Calculated properties

gaseous CoCl2(C2H4), name: dichloro(ethylene)cobalt; binary-encounter-Bethe (BEB) theory on G0W0 levels//ωB97X-D3(BJ) (remark: not checked against measurements); electron-impact ionization rate coefficient (Maxwellian electrons, kT = 2 eV) 3e-16 m³/s; electron-impact ionization rate coefficient (Maxwellian electrons, kT = 3 eV) 2.7e-15 m³/s; electron-impact ionization rate coefficient (Maxwellian electrons, kT = 5 eV) 1.9e-14 m³/s; electron-impact ionization rate coefficient (Maxwellian electrons, kT = 10 eV) 9.9e-14 m³/s
gaseous BCl2(acac), name: (acetylacetonato)dichloroborane; binary-encounter-Bethe (BEB) theory on G0W0 levels//ωB97X-D3(BJ) (remark: not checked against measurements); electron-impact ionization rate coefficient (Maxwellian electrons, kT = 2 eV) 4.8e-16 m³/s; electron-impact ionization rate coefficient (Maxwellian electrons, kT = 3 eV) 4.2e-15 m³/s; electron-impact ionization rate coefficient (Maxwellian electrons, kT = 5 eV) 2.9e-14 m³/s; electron-impact ionization rate coefficient (Maxwellian electrons, kT = 10 eV) 1.6e-13 m³/s
gaseous SnHEt, name: ethylhydridotin; binary-encounter-Bethe (BEB) theory on G0W0 levels//ωB97X-D3(BJ) (remark: not checked against measurements); electron-impact ionization rate coefficient (Maxwellian electrons, kT = 2 eV) 7.4e-16 m³/s; electron-impact ionization rate coefficient (Maxwellian electrons, kT = 3 eV) 4.5e-15 m³/s; electron-impact ionization rate coefficient (Maxwellian electrons, kT = 5 eV) 2.3e-14 m³/s; electron-impact ionization rate coefficient (Maxwellian electrons, kT = 10 eV) 1e-13 m³/s
gaseous SeMe(tBu), name: (tert-butyl)(methyl)selenium; binary-encounter-Bethe (BEB) theory on Hartree-Fock orbitals with an ωB97M-V threshold (remark: not checked against measurements); electron-impact ionization rate coefficient (Maxwellian electrons, kT = 2 eV) 7.9e-16 m³/s; electron-impact ionization rate coefficient (Maxwellian electrons, kT = 3 eV) 4.9e-15 m³/s; electron-impact ionization rate coefficient (Maxwellian electrons, kT = 5 eV) 2.7e-14 m³/s; electron-impact ionization rate coefficient (Maxwellian electrons, kT = 10 eV) 1.3e-13 m³/s
gaseous Si(O)Me2, name: dimethyloxosilicon; binary-encounter-Bethe (BEB) theory on G0W0 levels//ωB97X-D3(BJ) (remark: not checked against measurements); electron-impact ionization rate coefficient (Maxwellian electrons, kT = 2 eV) 1.9e-16 m³/s; electron-impact ionization rate coefficient (Maxwellian electrons, kT = 3 eV) 1.8e-15 m³/s; electron-impact ionization rate coefficient (Maxwellian electrons, kT = 5 eV) 1.3e-14 m³/s; electron-impact ionization rate coefficient (Maxwellian electrons, kT = 10 eV) 7.2e-14 m³/s
gaseous Fe(C2Me2)(CO)4, name: (2-butyne)tetracarbonyliron; binary-encounter-Bethe (BEB) theory on Hartree-Fock orbitals with an ωB97M-V threshold (remark: not checked against measurements; its ionization threshold is unsure); electron-impact ionization rate coefficient (Maxwellian electrons, kT = 2 eV) 5.5e-16 m³/s; electron-impact ionization rate coefficient (Maxwellian electrons, kT = 3 eV) 3.6e-15 m³/s; electron-impact ionization rate coefficient (Maxwellian electrons, kT = 5 eV) 2.2e-14 m³/s; electron-impact ionization rate coefficient (Maxwellian electrons, kT = 10 eV) 1.2e-13 m³/s
gaseous ReCl2, name: rhenium dichloride; binary-encounter-Bethe (BEB) theory on G0W0 levels//ωB97X-D3(BJ) (remark: not checked against measurements); electron-impact ionization rate coefficient (Maxwellian electrons, kT = 2 eV) 3.7e-16 m³/s; electron-impact ionization rate coefficient (Maxwellian electrons, kT = 3 eV) 3.1e-15 m³/s; electron-impact ionization rate coefficient (Maxwellian electrons, kT = 5 eV) 2e-14 m³/s; electron-impact ionization rate coefficient (Maxwellian electrons, kT = 10 eV) 9.9e-14 m³/s
gaseous SnCl4(thf), name: tetrachloro(tetrahydrofuran)tin; binary-encounter-Bethe (BEB) theory on G0W0 levels//ωB97X-D3(BJ) (remark: not checked against measurements); electron-impact ionization rate coefficient (Maxwellian electrons, kT = 2 eV) 4.9e-16 m³/s; electron-impact ionization rate coefficient (Maxwellian electrons, kT = 3 eV) 4.9e-15 m³/s; electron-impact ionization rate coefficient (Maxwellian electrons, kT = 5 eV) 3.6e-14 m³/s; electron-impact ionization rate coefficient (Maxwellian electrons, kT = 10 eV) 2e-13 m³/s